DFT results

| Crystal | Space group | Case | Theory | ⟨d_NN⟩ [Å] | Average Sn-site bond length (6 nearest neighbors) [Å] |
|---|---|---|---|---|---|
| orthorhombic HfSn3O8 | C222 | in the HfTi3O8 lattice | DFT (PBEsol) | 1.952 | 1.983 |